DFT (PBE) gives a sheet of BaSn3O4 an average nearest-neighbor distance ⟨dNN⟩ of 2.218 Å, a distance between the outermost atomic planes of 2.469 Å, a lattice parameter along the a axis of 4.339 Å, a unit cell dimension b of 7.338 Å and a Ba-site bond length averaged over the 4 nearest neighbours of 2.521 Å.
MEAM (force field) gives Cu3Au-type PdCu3 (-1% (111) biaxial strain) (remark: without LO-TO splitting) an ω_max(Γ) of 222 cm⁻¹.